First-principles data

* gas-phase reaction CH3CH(CH3)NCHCHO → CH3CHNCHCHO + CH3: r2SCAN+rVV10//PBE0-D3(BJ) molar enthalpy of reaction at 298 K 248.3 kJ/mol
* gas-phase reaction Ta(NtBu)(NEtMe)3 → Ta(NtBu)H(NEtMe)2 + MeN=CHMe: r2SCAN-D4//PBE0-D3(BJ) (remark: not checked against measurements) reaction enthalpy change, ΔH_rxn (298 K) 165.9 kJ/mol
* the gas-phase reaction CH2C(OH)CHCO → CH2C(CH)OH + CO: ωB97M-V//PBE0-D3(BJ) (remark: not checked against measurements; a species has a lower, rearranged form) molar enthalpy of reaction at 298 K 289.3 kJ/mol
* gas-phase reaction CH3CHCHN(CH3)CH3 → HN(CH3)2 + CH3CCH: ωB97M-V//PBE0-D3(BJ) (remark: not checked against measurements) molar enthalpy of reaction at 298 K 144.0 kJ/mol
* gas-phase reaction Ti(OiPr)4 + SiH4 → TiH(OiPr)3 + SiH3(OiPr): PBE0-D3(BJ) (remark: not checked against measurements) reaction enthalpy change, ΔH_rxn (298 K) 73.1 kJ/mol, reaction entropy at 298 K and 1 bar 62 J/(mol K)
* gas-phase reaction Ga(NEtMe) → GaH + MeN=CHMe: ωB97M-V//PBE0-D3(BJ) (remark: not checked against measurements) reaction enthalpy change, ΔH_rxn (298 K) 152.1 kJ/mol, reaction Gibbs energy, Δ_rG, at T = 298 K and p = 1 bar 109 kJ/mol, reaction Gibbs energy, Δ_rG, at T = 500 K and p = 1 bar 79 kJ/mol, reaction Gibbs energy, Δ_rG, at T = 700 K and p = 1 bar 49 kJ/mol
* gas-phase conversion of RhH(CO)4 to RhCl(CO)4 via protonolysis by HCl with release of H2: CCSD(T)//ωB97X-D3(BJ) (remark: the same calculation in ωB97M-V missed its lab check on transition metals' reaction enthalpies) enthalpy change from reactants to products at 298 K 10.7 kJ/mol
* gas-phase reaction Sc(OtBu)3 + H2O → Sc(OH)(OtBu)2 + tBuOH: ωB97M(2)//PBE0-D3(BJ) (remark: not checked against measurements) reaction enthalpy change, ΔH_rxn (298 K) 12.0 kJ/mol